First-principles data

compound	symmetry	method	mass per unit volume [g/cm³]	formation energy ΔEcp relative to the most competing phases [meV per atom]	atomisation energy per atom [eV per atom]
CuKTe	P6_3/mmc	r²SCAN+rVV10	4.56	2	3.21